| formula | symmetry | method | remark | direct-transition absorption onset at α = 1 × 10⁴ cm⁻¹ [eV] | calculated absorption onset relative to the band gap [eV] | direct-transition absorption onset at α = 10 × 10⁴ cm⁻¹ [eV] | direct absorption coefficient at 589 nm [per μm] | ideal solar cell efficiency η (thickness L = 0.5 μm, direct absorption) [%] |
|---|---|---|---|---|---|---|---|---|
| Gd$_{2}$MoO$_{6}$ | I4$_{1}$/acd, No. 142 | r²SCAN shifted to the HSE06 gap | - | 3.90 | 0.16 | 4.72 | 0.00 | 0.1 |
| MnO$_{6}$SmTe | Cc, No. 9 | r²SCAN+U shifted to the HSE06 gap | 4f levels left out | 3.03 | 0.14 | 3.18 | 0.00 | 2.6 |
| O$_{2}$Pr$_{2}$Se | P-3m1, No. 164 | r²SCAN shifted to the HSE06 gap | 4f levels left out | 4.08 | 0.93 | 4.52 | 0.00 | 0.0 |
| NpO$_{6}$PaRb$_{2}$ | P4/mmm, No. 123 | r²SCAN shifted to the HSE06 gap | - | 3.39 | 0.42 | 4.57 | 0.00 | 0.5 |
| LaO$_{12}$Y$_{7}$ | C2/c, No. 15 | r²SCAN shifted to the HSE06 gap | - | 5.65 | 0.08 | 6.32 | 0.00 | 0.0 |
| C3H3KN10O2 | P-1 | r²SCAN+rVV10 shifted to the HSE06 gap | - | 4.24 | 0.13 | 4.40 | 0.00 | 0.0 |
| Ag$_{2}$F$_{8}$SrTi | P2/m, No. 10 | r²SCAN shifted to the HSE06 gap | - | 3.58 | 0.12 | 3.81 | 0.00 | 0.9 |
| CsMoF5 | C2/c | r²SCAN+U shifted to the HSE06 gap | - | 4.61 | 1.82 | 4.65 | 0.00 | 0.2 |